Calculated properties

We ran DFT-PBEsol on a (100)-oriented ordered Mg0.4Cd0.2Zn0.4Te surface (I-4m2) (thickness t = 4.4 Å) and found that its EA is 3.34 eV.

We ran DFT-PBEsol on a (11-20)-oriented MgCu2Se2 surface (R-3m) (thickness t = 11.7 Å) and found that its EA is 4.27 eV.

We ran r²SCAN+D3(BJ) on a freestanding sheet of Ti2SnPtSe8 (C2/m) (number of layers: 1) and found that its EA is 5.32 eV.

We ran SG4 on a (11-20)-oriented Y2SSeH2 surface (P-3m1) (thickness t = 3.8 Å) and found that its EA is 4.25 eV.